Calculated properties

| formula | space group | case | functional | remark | result |
|---|---|---|---|---|---|
| Zr2N2Se | P63/mmc | substitutional silicon impurity at the nitrogen site (SiN), 1-in-16 replacement | PET-OMat-S (machine-learned potential) | - | ΔE_sub 5.95 eV |
| Al4AuCuCo4Ir2Mn4 | I-42m | - | r2SCAN meta-GGA | - | crystallographic density Dx 9.603 g cm⁻³; nearest-neighbor distance averaged over all atoms 2.540 Å; unit cell dimension a 5.932 Å; lattice constant c 11.88 Å; average distance d_avg from Cu to the 8 nearest atoms 2.543 Å; average distance d_avg from Au to the 8 nearest atoms 2.626 Å |
| germanium disulfide | Fdd2 | substitutional rhodium impurity at the germanium site (RhGe) (site 2 of 2), 1-in-12 replacement | r2SCAN meta-GGA | - | ΔE_sub 1.67 eV |
| Sn3Mg6Ba2 | P-62m | (10-10) surface plane, slab thickness = 7.6 Å | r2SCAN meta-GGA | - | surface energy 0.60 J m-2 |
| In3BiSe | P21/m | (100) surface, 13.0 Å film | r2SCAN meta-GGA | doubtful | WF 4.57 eV |
| FeMn2 | C2/m | (001) surface plane, slab thickness = 11.2 Å | DFT (PBEsol) | - | nearest-neighbor distance averaged over all atoms 2.332 Å; film thickness measured between the outermost atomic centers 9.439 Å; minimum distance between any two atoms 2.255 Å |
| ordered Ga0.6Al0.4P | C2 | (100) surface plane, slab thickness = 4.3 Å | HSE06 hybrid DFT | - | calculated minimum direct band gap 1.531 eV |
| BiInSe2 | R3m | (11-20) surface plane, slab thickness = 8.4 Å | r2SCAN meta-GGA | - | ionization energy 4.81 eV |
| La2CuSi | R3m | (11-20) surface, 8.4 Å film | PET-OMAD-S (machine-learned potential) | - | surface energy 0.96 J m-2 |
| Cu2LuO4 | I41/a | substitutional zinc impurity at the copper site (ZnCu), 1-in-8 replacement | DFT (PBEsol) | - | N(E) within ~0.4 eV of EF 0.343 states/eV per atom; spin polarisation near the Fermi level 23.86 %; net spin magnetisation per cell 2.668 μ_B; largest atomic spin magnetic moment 0.343 μ_B |
| silica | I-42d | substitutional gold impurity at the silicon site (AuSi), 1-in-16 replacement | DFT (PBEsol) | - | net spin magnetisation per cell 1 μ_B; largest atomic spin magnetic moment 0.216 μ_B |
| Hf5Se8 | C2/m | - | MACE-MPA-0 (machine-learned potential) | - | bulk elastic modulus 53 GPa |